Crystal; System; Functional; Remark; ΔEel for the reaction [eV]; Reaction Gibbs energy at 200 °C with all gaseous species at partial pressures of 1 bar [eV]; Reaction Gibbs energy at 300 °C with all gaseous species at partial pressures of 1 bar [eV]; Reaction Gibbs energy at 400 °C with all gaseous species at partial pressures of 1 bar [eV]
the reaction Ru(CH2CHCH2)2(cod)(g) + 39 O3(g) → Ru(s) + 14 CO2(g) + 39 O2(g) + 11 H2O(g); cod: 1,5-cyclooctadiene; rev-vdW-DF2; this method missed its lab check, putting depositions too far uphill; -132.61; -149.00; -152.55; -156.01
overall reaction Mo(CO)6(g) + 6 N2O(g) → Mo(s) + 6 CO2(g) + 6 N2(g); -; optB88-vdW//rev-vdW-DF2; this method missed its lab check, putting depositions too far uphill; -15.98; -19.23; -19.86; -20.50
reaction Ir(EtCp)(CO)2(g) → Ir(s) + cyclo[C(CHCH3)CHCHCHCH](g) + 2 CO(g) + 1/2 H2(g); -; rev-vdW-DF2; this method missed its lab check, putting depositions too far uphill; 2.37; 0.34; -0.03; -0.39
the reaction Rh(EtCp)(cod)(g) + 0.9911 chd(g) → Rh(s) + 2.743 cyclo[C(CHCH3)CHCHCHCH](g) + 1.746 CH4(g); chd: 1,3-cyclohexadiene, cod: 1,5-cyclooctadiene; optB88-vdW//rev-vdW-DF2; this method missed its lab check, putting depositions too far uphill; 1.10; -1.47; -1.95; -2.43
reaction Ti(CH3CH(CH3)O)4(g) + 2 SiH3CH3(g) → TiSi2(s) + 4 CH3C(CH3)O(g) + 2/3 CH3CCH(g) + 20/3 H2(g); -; r²SCAN+rVV10//rev-vdW-DF2; this method missed its lab check, putting depositions too far uphill; 8.84; 2.27; 1.14; 0.00
reaction Mo((CH3)3CN)2(N(CH3)2)2(g) + 2 SiH3N(CH3)2(g) → MoSi2(s) + 2 CH3C(CH2)CH3(g) + 4 CH3NCH2(g) + 6 H2(g) + N2(g); -; r²SCAN+rVV10//rev-vdW-DF2; this method missed its lab check, putting depositions too far uphill; 5.80; -1.88; -3.23; -4.58
reaction 3 TiSi(s) + Si3H8(g) → 3 TiSi2(s) + 4 H2(g); -; r²SCAN+rVV10//rev-vdW-DF2; not checked against measurements; -0.80; -2.30; -2.58; -2.86